First-principles data

gaseous Ru(dmamp)2, dmamp: 1-dimethylamino-2-methyl-2-propoxo; PBE0-D3(BJ); broken-symmetry (BS) singlet energy referenced to the triplet 12.1 kJ/mol
gaseous NiCl2(thf), thf: tetrahydrofuran; PBE0-D3(BJ); broken-symmetry (BS) singlet energy referenced to the triplet 54.0 kJ/mol
gaseous RhHF2; r2SCAN-D4//PBE0-D3(BJ); broken-symmetry (BS) singlet energy referenced to the triplet 31.3 kJ/mol
gaseous NiCl2(CO); ωB97M-V//PBE0-D3(BJ) (remark: a ground state's spin is unsure); broken-symmetry (BS) singlet energy referenced to the triplet 38.3 kJ/mol